First-principles data

Ta3W5 [R32, No. 155] | LAK | density of states N(E) averaged over approximately E_F ± 0.2 eV: 0.748 states/eV per atom
LuS2 [P2_1/c, No. 14] | PET-OMat-S (machine-learned potential) | atomic volume: 19.0 Å³/atom
Co9AgSn2 [P-3m1, No. 164] | GGA-PBEsol | ρ_calc: 9.759 g/cm3 | mean nearest-neighbor separation: 2.489 Å | lattice parameter a: 4.119 Å | c-axis lattice parameter: 10.14 Å | average distance from the Ag site to its 14 nearest neighbors: 2.667 Å
AlBrI2 [P-1, No. 2], pressurized to 2 GPa | BEEF-vdW | atomic volume: 36.6 Å³/atom
Fe3Zn [R-3m, No. 166] | optPBE-vdW | heat of formation: 0.13 eV per atom
Tl6WO12 [R-3, No. 148] | r2SCAN0 | computed E_g^dir: 2.378 eV
CsScMgF6 [P312] | r²SCAN | computed E_g^dir: 7.506 eV
Mo2As3 [C2/m, No. 12], +1.6% (001) biaxial strain | GGA-PBEsol | atomic volume: 17.3 Å³/atom